Zr3SnTe8 (No. 186)
functional: LDA
electronic density of states near the Fermi level (within about 0.4 eV): 0.412 states/eV per atom